DFT results

r2SCAN gives RbAg2P4 (rubidium silver phosphide) (space group #139) a highest Γ-point phonon frequency without LO–TO splitting of 489 1/cm, a min. optical phonon freq. of 61 1/cm and a frequency of Rb vibrating in phase with its periodic images of 66 1/cm.